Simulation summary

a free-standing (110) film of 6 cation layers cut from tetragonal (P42/nmc) ZrO2, indexed on a 3.6 × 3.6 × 5.2 Å cell, with 1 NH3 taken up on each face per 26 Å² cell / r²SCAN+rVV10 (remark: not checked against measurements; it may have no barrier to the lower form; sensitive to the arrangement of H; only metastable; the k-mesh can miss a band edge) / depth of the valence band maximum below the higher of the two surface vacuum levels 6.23 eV / ionization energy of the surface with the lower vacuum level 6.18 eV / electron affinity E_ea of the termination with the higher vacuum energy 2.09 eV / electron affinity (EA) on the lower-vacuum-level side 2.04 eV / calculated E_g (counting any surface states) 4.13 eV